compound  space group  system  functional  result  expt.
V2F7 (vanadium fluoride)  Pna2_1, No. 33  -  r2SCAN+U+rVV10  ΔEf -3.05 eV/atom  -
CsSbBr6  R-3, No. 148  -  HSE  calculated minimum vertical gap between the valence and conduction bands 2.13 eV  -
NaTlO (sodium thallium oxide)  P3m1, No. 156  -  r²SCAN  net magnetic moment μ 0.00 Bohr magnetons per atom  -
Na5LiSb2 (sodium lithium antimonide)  P-6m2, No. 187  start: r²SCAN  G0W0@r2SCAN  smallest direct energy gap from single-shot GW with r²SCAN orbitals and eigenvalues 1.63 eV; minimum direct gap minus fundamental gap from G0W0 on top of r2SCAN 0.00 eV  -
Pt-Cu-Al compound Pt4Cu3Al  Im-3m, No. 229  -  r²SCAN  average volume per atom 13.5 Å3/atom  -
Ca-Pt-In compound CaPt2In  Cmc2_1, No. 36  -  r²SCAN  net magnetic moment μ 0.00 Bohr magnetons per atom  -
cubic CaTiO3  Pm-3m  -  r2SCANh  calculated minimum vertical gap between the valence and conduction bands 3.66 eV; crystal density 3.98 g/cm3; energy above the lowest-energy combination of other phases 63 meV/atom  CaTiO3 (orthorhombic perovskite, Pnma): smallest direct gap 3.5 eV (Gamma-Gamma, approximate), density 4.03 g/cm³ (from X-ray cell)
Li8Sb2O9  P-1, No. 2  -  r²SCAN  average volume per atom 10.0 Å3/atom  -
Mo2NiB2  Immm  -  r²SCAN  crystal density 8.85 g/cm3; atomisation energy per atom 6.16 eV/atom; density of states at the Fermi level 0.35 per eV per atom  density 8.4 g/cm³
CsPdF3 (cesium palladium fluoride)  Pm-3m, No. 221  -  GGA-PBE  ΔEf -1.85 eV/atom  -
Li5Ge  P-3m1  -  r²SCAN  average volume per atom 15.9 Å3/atom  -
LuAlO3 (lutetium aluminum oxide)  Pnma, No. 62  -  DD-r2SCANH with spin-orbit coupling  calculated VBM–CBM gap 9.12 eV  -
Cu3Cd(OH)6Cl2  R-3m  -  r2SCAN+rVV10  net magnetic moment μ 0.00 Bohr magnetons per atom  -
Mn3AsTe2  R-3m, No. 166  transition: Curie  r2SCAN linear response  paramagnetic Curie temperature θp from linear-response theory 70 K; spin-wave bandwidth (linear response) 121 meV  -
NaMn2SbTe  I4mm, No. 107  -  r²SCAN  ΔEf -0.53 eV/atom  -
Mn2V3O8 (manganese vanadium oxide)  C2/m, No. 12  -  r²SCAN  average volume per atom 10.7 Å3/atom  -
ScTiTa2CN3  P3m1, No. 156  -  r²SCAN  crystal density 10.04 g/cm3; energy above the lowest-energy combination of other phases 24 meV/atom; atomisation energy per atom 7.39 eV/atom; density of states at the Fermi level 0.06 per eV per atom  -
beta-TiCl3  P6_3/mcm, No. 193  transition: Néel  r2SCAN linear response  paramagnetic Curie temperature θp from linear-response theory -538 K; spin-wave bandwidth (linear response) 818 meV; spin-wave velocity (linear response) 371.0 km s⁻¹  -
LiMnH3 (lithium manganese hydride)  Pm-3m, No. 221  -  r²SCAN  net magnetic moment μ 0.71 Bohr magnetons per atom  -
MgAgAs-type LuNiSb  -  share: 40  HSE06 with 40% exact exchange  Eg (HSE06, α = 40%) 0.44 eV  -
Pb2InTaO6 (lead indium tantalum oxide)  Fm-3m, No. 225  -  r2SCAN+rVV10  net magnetic moment μ 0.00 Bohr magnetons per atom  -
Ir2Si  Fm-3m  -  GGA-PBE  crystal density 15.21 g/cm3; energy above the lowest-energy combination of other phases 46 meV/atom; atomisation energy per atom 6.88 eV/atom; density of states at the Fermi level 0.85 per eV per atom  Ir2Si (Pnma): density 17.066 g/cm³ (X-ray)
La6Pt3Cd2As7 (lanthanum platinum cadmium arsenide)  R3m, No. 160  -  r²SCAN  average volume per atom 24.8 Å3/atom  -
BaLa2O4  I-42d  -  r2SCAN+rVV10  net magnetic moment μ 0.00 Bohr magnetons per atom  -